Zn2CdSeTe2 in Imm2 by PET-OMAD-S+D3(BJ) (machine-learned potential) => E_form -0.38 eV per atom
Pd3NiCo4Si4 in I-42m by DFT-r2SCAN (remark: doubtful) => E_form -0.17 eV per atom
Cu2MgSiOTe3 in Cm by DFT-PBEsol => E_form -0.54 eV per atom
K2TlCsI4 in P2/m by DFT (LDA) => E_form -1.53 eV per atom
GaMn2Ti in Fm-3m by OFR2 (remark: doubtful) => E_form -0.32 eV per atom
Ru3CN2 in Amm2 by DFT-PBEsol => E_form 0.62 eV per atom
W5Ti2 in R-3m by DFT-HSE06 => E_form 0.00 eV per atom
Sn2AgAu2 in P-3m1 by DFT-PBEsol => E_form -0.12 eV per atom
GeHfO4 in Cmmm by DFT-PBEsol => E_form -2.62 eV per atom
Al4SeS5 in P1 by DFT-HSE06 => E_form -1.17 eV per atom
GaIn4As5 in Cm by DFT-r2SCAN => E_form -0.39 eV per atom
Al2Y3La3C2 in Fmmm by DFT-r2SCAN => E_form -0.41 eV per atom
Cd3Sn2SSe4 in Imm2 by DFT-PBEsol => E_form -0.45 eV per atom
FeCuP in P4/nmm by SevenNet-l3i5 (machine-learned potential) => E_form -0.30 eV per atom
AuBa2Sb in P4/mmm by DFT-PBEsol => E_form -0.83 eV per atom
Ni2MnCu in C2/c by DFT-HSE06 (remark: not the ground state) => E_form -0.05 eV per atom
CdTlF6 in R-3 by RPA@r2SCAN => E_form -1.57 eV per atom
InIrO4 in I4_1md by rMS-RPBEl => E_form -0.76 eV per atom
Pd6GeSi2 in P-62m by DFT-r2SCAN => E_form -0.61 eV per atom
Li2NaO3 in R32 by DFT-HSE06 => E_form -1.20 eV per atom
Al3Ni5 in Im-3m by RPA@PBEsol (remark: doubtful: it includes the strain energy of another functional's geometry) => E_form -0.46 eV per atom
Be2Si2Bi3Sb in C2 by SCAN+rVV10 => E_form 0.27 eV per atom
MgGePAs in R3m by DFT-r2SCAN => E_form -0.30 eV per atom
SnPb2O6 in C2/m by SCAN (remark: doubtful: it includes the strain energy of another functional's geometry) => E_form -1.25 eV per atom
GaPd2Mg in Fm-3m by DFT-PBEsol => E_form -0.73 eV per atom
Ta2WNi in P4/mmm by DFT (LDA) => E_form -0.10 eV per atom
TiSn2S2Se4 in P3m1 by rVV10 => E_form -0.61 eV per atom
GaZn3Ba in I4mm by DFT-HSE06 (remark: doubtful: it includes the strain energy of another functional's geometry) => E_form -0.25 eV per atom
Sn4SSe3 in Pmmm by SCAN+rVV10 (remark: doubtful: it includes the strain energy of another functional's geometry) => E_form -0.38 eV per atom
AuRbSe2O8 in P-1 by r2SCAN+D4 (remark: doubtful: it includes the strain energy of another functional's geometry) => E_form -0.80 eV per atom
Sr4SnS5 in I4/mmm by DFT-r2SCAN => E_form -2.07 eV per atom
Sn3Si5 in I-42m by DFT-r2SCAN => E_form 0.13 eV per atom